Calculations on orthorhombic Ti$_{2}$CoNiSi$_{2}$ in Pmn2$_{1}$ with PW91 yield a density of states within about 0.4 eV of the Fermi energy of 0.706 states/eV per atom. With PBE+D3(BJ), we obtain for a sheet of ZrPtSe4 in P2/m (2 layers) (remark: doubtful: the cells may differ in a second way, such as a distortion that only some of them made, so their differences needn't come from the stated change) a VBM depth below vacuum of 5.31 eV. Calculations on a film, in (100) orientation, of Ag$_{3}$Sn (thickness ≈ 7 Å, Cu substituted for the outermost Ag) with WC (remark: doubtful) yield a density of states within about 0.2 eV of the Fermi energy of 0.402 states/eV per atom. Calculations on a $\mathrm{Bi_{Si}}$ center (site 1 of 3) in monoclinic SnSiGe$_{2}$ in Pm (1/6 substitution) with revTPSS yield a theoretical HOMO-LUMO gap of 0.000 eV. Calculations on the cubic BeFeCoSi (110) surface in F-43m (d$_{slab}$ = 3.8 Å) with DFT (PBE) (remark: doubtful: it includes the strain energy of another functional's geometry) yield an E$_{surf}$ of 2.92 J/m2. With r²SCAN+rVV10, we obtain for a neutral $\mathrm{v_{Cl}}$ center in vacancy-ordered double perovskite Cs$_{2}$SnCl$_{6}$ (36-atom simulation cell, with respect to the elemental phases) (remark: doubtful: it includes the strain energy of another functional's geometry) a formation energy of 2.70 eV. With PBE+D3(BJ), we obtain for trigonal W$_{3}$MoS$_{2}$Se$_{6}$ in P3m1 a unit cell dimension a of 3.243 Å and a c lattice constant of 25.18 Å. With PBEsol+U, we obtain for monoclinic NaBiZr$_{2}$O$_{6}$ in C2/m a m$_{e}$* of 1.53 m₀. With r²SCAN+rVV10, we obtain for the orthorhombic TaVN$_{2}$ (100) surface in Imm2 (d$_{slab}$ = 8.5 Å) (remark: doubtful: it includes the strain energy of another functional's geometry) an E$_{surf}$ of 3.80 J/m2. Calculations on Mg2SnSiO6 in R3 with DFT (PBE) yield a ΔE$_{f}$ of -2.37 eV per atom. Calculations on rhombohedral GaAl$_{3}$PAs$_{3}$ in R3m with r2SCAN meta-GGA (remark: doubtful: it includes the strain energy of another functional's geometry) yield a ΔE$_{f}$ of -0.59 eV per atom. Calculations on the orthorhombic TiSiO$_{4}$ (110) surface in Imm2 (d$_{slab}$ = 4.9 Å) with DFT (PBEsol) yield an E$_{surf}$ of 1.28 J/m2.